1. N_C at the Ti3SiC2(0001)/4H-SiC(0001) interface, 3.05×10¹⁴ per cm²: DFT (r2SCAN) (remark: an idealized interface; this method failed its lab check on Si and Ge) change in n-type Schottky barrier height (doped − undoped) -0.15 eV
2. a-Si0.6Ge0.4O2 gate dielectric on single-layer MoSe2: DFT (r2SCAN) (remark: a learned potential made the glass; this method failed its lab check) insulator density 2.782 g/cc, electronic contribution to the insulator's dielectric constant 2.260
3. MnP-structured NiSi(111) with a Sb(0001) overlayer: r2SCAN+rVV10 interfacial work of separation 1.07 J/m^2, interfacial work of adhesion (bounded above by 2γ of the metal) 0.60 J/m^2, contact angle 0 deg, equilibrium interfacial distance d0 1.58 Å
4. a-SiO2/largely crystalline HfO2 with a mixed GeO_x–HoO_x layer (50% Ge, 50% Ho): r2SCAN with HSE06's opening (remark: a learned potential made the glass; 4f levels left out) calculated band gap of the slab 4.931 eV